Calculated properties

DFT (r2SCAN) gives hexagonal Gd₃Ag₃Si₂Ge (space group P6̄2m) a ΔEf of -0.61 eV atom⁻¹.
GAM gives Sc5Bi2Sb2Te (space group C2/m) (remark: doubtful: it includes the strain energy of another functional's geometry) a ΔEf of -0.33 eV atom⁻¹.
mBEEF predicts that BaYCuSe3 (space group P21/m) has a ΔEf of -1.75 eV atom⁻¹.
PET-OMAD-S (machine-learned potential) gives Mo5Ir4Rh (space group P4/mmm) a ΔEf of -0.27 eV atom⁻¹.
r²SCAN+D3(BJ) predicts that monoclinic AgSbSe₃ (space group C2/m) (remark: doubtful: it includes the strain energy of another functional's geometry) has a ΔEf of -0.13 eV atom⁻¹.
DFT (LDA) predicts that LaAlGe2 (space group Cmcm) (remark: doubtful: it includes the strain energy of another functional's geometry) has a ΔEf of -0.50 eV atom⁻¹.
DFT-PBEsol gives tetragonal Ta₂RuNiSn₂ (space group I4̄2d) a ΔEf of -0.25 eV atom⁻¹.
DFT (r2SCAN) predicts that tetragonal IrNiCu₄ (space group P4/mmm) has a ΔEf of 0.10 eV atom⁻¹.
hybrid DFT (HSE06) predicts that rhombohedral CdCN₂ (space group R3̄m) has a ΔEf of 0.07 eV atom⁻¹.
hybrid DFT (HSE06) predicts that tetragonal ordered CaY₂Al₀.₅Ga₀.₅O (space group I4/mmm) has a ΔEf of -1.42 eV atom⁻¹.
DFT (r2SCAN) predicts that Y2Pt10Al3Ga (space group Amm2) has a ΔEf of -1.09 eV atom⁻¹.
DFT (r2SCAN) gives monoclinic Hf₂Nb₃TiC₆ (space group C2/m) a ΔEf of -0.91 eV atom⁻¹.
optB86b-vdW gives beta-LiSn (remark: doubtful: it includes the strain energy of another functional's geometry) a ΔEf of -0.36 eV atom⁻¹. Experimentally, LiSn (ζ) has a formation enthalpy of -70.2 kJ/mol.
DFT-PBEsol gives monoclinic La₃ScN₂O₃ (space group Cm) a ΔEf of -2.50 eV atom⁻¹.
MACE-MPA-0 (machine-learned potential) gives monoclinic V₉Mo (space group C2/m) a ΔEf of -0.04 eV atom⁻¹.
mBEEF gives monoclinic Mg₂PtAg₃O₆ (space group C2/m) (remark: doubtful: it includes the strain energy of another functional's geometry) a ΔEf of -1.34 eV atom⁻¹.
N12 gives triclinic Pt₄Cu₅Ge (space group P1̄) (remark: doubtful: it includes the strain energy of another functional's geometry) a ΔEf of -0.28 eV atom⁻¹.
optB86b-vdW gives hexagonal MgNi₂In (space group P6₃/mmc) (remark: doubtful: it includes the strain energy of another functional's geometry) a ΔEf of -0.18 eV atom⁻¹.
DFT-PBEsol predicts that Hf5Zr2N7 (space group I4/mmm) has a ΔEf of -1.90 eV atom⁻¹.
SevenNet-l3i5 (machine-learned potential) gives monoclinic Sc₈Ir₂Cu₃AuIn₂ (space group Pm) a ΔEf of -0.59 eV atom⁻¹.
SevenNet-0+D3(BJ) (machine-learned potential) predicts that monoclinic Zn₃As₂O₆ (space group P2₁/c) has a ΔEf of -1.38 eV atom⁻¹.
MS1 gives a 2D sheet of monoclinic AsP (space group P2₁/m) (1L) (remark: doubtful: it includes the strain energy of another functional's geometry) a ΔEf of 0.03 eV atom⁻¹.
DFT-PBEsol predicts that rhombohedral Fe₅Al₂ (space group R3̄m) has a ΔEf of -0.21 eV atom⁻¹.
r²SCAN+SOC gives trigonal Ti₃TaIn₂ (space group P3̄m1) a ΔEf of -0.20 eV atom⁻¹.
hybrid DFT (HSE06) gives monoclinic Sr₆Se₂Te₃S (space group Cm) a ΔEf of -2.09 eV atom⁻¹.
PET-OMat-S (machine-learned potential) predicts that orthorhombic PtNi₂B (space group Cmcm) has a ΔEf of -0.25 eV atom⁻¹.
WC predicts that trigonal Ti₂TaC₂N (space group P3̄m1) (remark: doubtful: it includes the strain energy of another functional's geometry) has a ΔEf of -1.33 eV atom⁻¹.
DFT (r2SCAN) gives Hf2TiVO8 (space group Imm2) a ΔEf of -3.40 eV atom⁻¹.
vdW-DF2 predicts that monoclinic ordered Cd₀.₆Zn₀.₄S₀.₆Te₀.₄ (space group Cm) (remark: doubtful: it includes the strain energy of another functional's geometry) has a ΔEf of -0.62 eV atom⁻¹.
rev-vdW-DF2 predicts that Sb2STe2 (space group P2/m) has a ΔEf of -0.16 eV atom⁻¹.
r²SCAN+rVV10 gives K3Sb2 (space group C2/c) a ΔEf of -0.54 eV atom⁻¹.
DFT (LDA) predicts that monoclinic LaYO₄ (space group Cm) (remark: doubtful: it includes the strain energy of another functional's geometry) has a ΔEf of -3.27 eV atom⁻¹.